[r2SCAN meta-GGA] KZnP (space group P63/mmc), (11-20) surface, 4.0 Å film: VBM depth below vacuum = 3.25 eV